Within r2SCAN+U, trititanium pentoxide (space group No. 36) is found to have a bulk modulus of 182 GPa. Fe2B7 (space group Pbam) was studied in r2SCAN, where its bulk modulus equals 267 GPa. Hf2Mn3Al (space group P63/mmc) was studied in r2SCAN, where its bulk modulus equals 97 GPa. Within r2SCAN, Hf₂ZrNi₉ (space group No. 194) is found to have a bulk modulus of 196 GPa.